Q: What does r²SCAN give for an O atom (bonded to 1 In, 1 Ga and 1 Zn; 2.83 Å from the defect) at an O vacancy holding one H (charge -1; as H on metal; the missing O was bonded to 1 Ga and 2 Zn; nearest metals Ga at 1.8 Å, Zn at 2.0 Å, Zn at 2.7 Å, Ga at 3.0 Å and Ga at 3.3 Å) in a-InGaZnO4 (cooling rate 3 K/ps) (remark: not checked against measurements; a learned potential made the glass; metals trap two of the electrons, and in HSE06 such forms are almost never as stable as charge +1; includes a lasting rearrangement of the glass; without the cell's charged background, about 0.2 eV higher per unit of positive charge; with the core hole its sign may differ)?
A: The initial-state ΔBE(O 1s) vs. the O mean in the defect-free film is 0.20 eV and the defect-induced initial-state shift in the O 1s binding energy of the same atom is 0.42 eV.